Simulation summary

Q: What does DFT-PBEsol give for Si_In (site 2 of 2) in indium aluminum arsenide (In₃Al₂As₅) (space group No. 119) (on 1 of 9 sublattice sites) (remark: doubtful: it relaxed to a cell whose proportions differ from the given one's by over 8%)?
A: The substitution energy is 1.11 eV.